DFT results

Mn$_3$Ti$_3$Te$_2$O$_{16}$ (space group Cm)
functional: r2SCAN+U
energy above hull: 110 meV/atom
density: 4.69 g/cm³
formation energy with spin-orbit coupling: -2.133 eV/atom

Ga$_4$HCl$_6$ (space group Pmn2$_1$)
functional: r2SCAN+rVV10
shear modulus: 7.9 GPa
Young's modulus: 20.4 GPa
Poisson ratio: 0.30
density: 3.15 g/cm³
hydrostatic bulk modulus: 16.6 GPa
universal anisotropy index: 0.25

HfPd6Cu5 (space group Cmmm)
functional: r²SCAN
resistivity times mean free path along worst axis: 17.9 ×10⁻¹⁶ Ω m²

Sr$_2$NiRh$_3$As$_4$ (space group P-4m2)
functional: r²SCAN
unscreened plasma energy of free electrons: 4.24 eV
least unscreened plasma energy over polarisations: 2.68 eV
lowest plasmon: 16.14 eV
plasmonic quality −ε1/ε2 at 633 nm: 0.39
sunlight absorbed by an opaque piece: 41 %
daylight through a 10 nm film: 42 %

ordered Hg$_{0.8}$Cd$_{0.2}$F$_2$ (space group I4/m)
functional: r2SCAN shifted to the HSE06 gap
onset of direct absorption at 1 per μm: 3.85 eV
calculated onset above band gap: 0.65 eV
onset of direct absorption at 10 per μm: 4.79 eV
direct absorption at 589 nm: 0.00 per μm
efficiency of an ideal solar cell 0.5 μm thick by direct absorption: 0.7 %

Sr2InBiP (space group P21/m)
functional: r2SCAN+rVV10
plasma frequency: 2.02 eV
rms Fermi velocity: 3.52 ×10⁵ m/s
resistivity times mean free path: 45.4 ×10⁻¹⁶ Ω m²
lowest plasma frequency: 1.47 eV
highest plasma frequency: 2.37 eV
resistivity times mean free path along best axis: 32.7 ×10⁻¹⁶ Ω m²

CaYAgSe3 (space group P21/m)
functional: r2SCAN+rVV10
electron density of states mass: 0.54 m_e
effective density of conduction states at 300 K: 9.9e+18 per cm³
distance to the next conduction band: 0.38 eV
hole mass: 0.76 m_e
hole density of states mass: 1.6 m_e
effective density of valence states at 300 K: 5e+19 per cm³

CuSb$_2$F$_8$ (space group C2/m)
functional: r2SCAN+rVV10
density: 4.62 g/cm³

Sr$_2$AlSbTe$_5$ (space group Cmc2$_1$)
functional: r2SCAN+rVV10
electrons per atom (filled shells, Al 3p): 1.9
electrons per atom (filled shells, Sb 5s): 1.9
band centre from the valence band top (filled shells, Sb 5s): -8.56 eV
electrons per atom (filled shells, Sb 5p): 2.6
electrons per atom (filled shells, Te 5s): 1.8
band centre from the valence band top (filled shells, Te 5s): -10.77 eV

Th3As4 (space group I-43d)
functional: r2SCAN+rVV10 shifted to the HSE06 gap
refractive index at long wavelengths: 4.38
electronic permittivity: 19.2
refractive index at 589 nm: 3.95
onset of direct absorption at 1 per μm: 0.84 eV
calculated onset above band gap: 0.25 eV
onset of direct absorption at 10 per μm: 1.21 eV

LaPdGe (space group P-6m2)
functional: r²SCAN
interband ε2 (3 eV): 10
interband ε2 (5 eV): 9.0

Sc$_6$NS$_5$ (space group C2/m)
functional: r²SCAN
unscreened plasma energy of free electrons: 3.70 eV
least unscreened plasma energy over polarisations: 3.33 eV
lowest plasmon: 11.81 eV
plasmonic quality −ε1/ε2 at 633 nm: 0.78
sunlight absorbed by an opaque piece: 45 %
daylight through a 10 nm film: 68 %